Simulation summary

zinc-blende AlAs (space group F-43m), interstitial Ni, neutral
functional: HSE06 hybrid DFT
remark: rough, as an atom is too loosely held to be harmonic
stretching force constant between Ni and As (the 3 nearest As): 3.7 eV/Å²
stretching force constant between Ni and Al (the 3 nearest Al): 2.2 eV/Å²